DFT results

## Ba1 Bi1 Cd1 H1 (space group P4/nmm, No. 129), lattice parameters set to BaCdBiF values
PBEsol results
average nearest-neighbor distance: 2.846 angstrom
⟨d⟩ from the H site to its 4 NNs: 2.693 angstrom

## Co2 Ni3 Pt1 (space group P3m1, No. 156)
WC results
cell volume per atom: 11.6 Å³ per atom

## Cu1 Np1 O1 P1 (space group P4/nmm, No. 129), +0.8% uniaxial deformation along [001]
PBEsol results
magnetic moment per atom: 0.76 Bohr magnetons per atom

## YCr2Si2 (space group I4/mmm), -2% biaxial strain in the (001) plane
TM results
cell volume per atom: 15.5 Å³ per atom

## Al3 Co3 Nb2 (space group P4mm, No. 99)
PBEsol results
cell volume per atom: 13.5 Å³ per atom

## Ca3 P1 Sb1 (space group Pmmn, No. 59)
r²SCAN results
cell volume per atom: 29.0 Å³ per atom

## Cd2 O6 W1 Zn1 (space group P2$_{1}$/c, No. 14), under +4.5% shear between [001] and [010]
vdW-DF3-opt2 results
calculated minimum direct band gap: 2.410 eV

## As1 W1 (space group Cmcm, No. 63)
r²SCAN results
near-Fermi-level density of states (DOS, window half-width ≈ 0.4 eV): 0.512 states/eV per atom
Hill shear modulus: 89.81 GPa
modulus of elasticity (Hill average): 235.8 GPa
ν$_{H}$: 0.313
polycrystalline longitudinal elastic wave velocity v$_{l}$: 4.934 km/s
aggregate shear-wave velocity V$_{S}$: 2.575 km/s

## YSc2In2N5 (space group R3m), +0.75% uniaxial strain along [0001]
PBEsol results
calculated bandgap: 1.12 eV

## Hf2 Ni1 Pt1 Si2 (space group R3m, No. 160), lattice parameters set to Ti$_{2}$PtNiSi$_{2}$ values
PBEsol results
elastic constant C$_{33}$: 407.3 GPa
elastic constant C$_{44}$: 98.28 GPa
ν$_{H}$: 0.338
polycrystalline longitudinal elastic wave velocity v$_{l}$: 5.706 km/s
aggregate shear-wave velocity V$_{S}$: 2.825 km/s
Debye temperature from elastic constants: 379.7 K

## Hf2 Ir2 Zn1 (space group P4/mbm, No. 127)
MACE-MPA-0 (machine-learned potential) results
ΔH$_{f}$: -0.68 eV atom⁻¹

## Ca1 O8 Pd4 (space group R$\bar{3}$m, No. 166)
r²SCAN results
ΔH$_{f}$: -0.88 eV atom⁻¹

## C2 Hg1 N2 (space group I$\bar{4}$2d, No. 122), at a pressure of 2 GPa
HSE06+BSE results
binding energy E$_{b}$ of the lowest-energy direct exciton: 1.374 eV
excitation energy of the lowest-lying bright excitonic state: 5.124 eV
n at 589 nm including e–h interaction: 1.811
observed: C2 Hg1 N2 (I-42d) at ambient pressure: refractive index 1.645 (at 589 nm, 298 K)

## ordered Mg$_{0.5}$Cd$_{0.5}$S$_{0.25}$Se$_{0.5}$Te$_{0.25}$ (space group Amm2, No. 38)
B1WC results
calculated minimum direct band gap: 1.915 eV

## americium dioxide (AmO$_{2}$) (space group I4$_{1}$/amd, No. 141)
AM05+U results
magnetic moment per atom: 1.67 Bohr magnetons per atom

## Ag3 Cl7 Hf1 (space group Cm, No. 8)
HSE06 results
calculated minimum direct band gap: 4.164 eV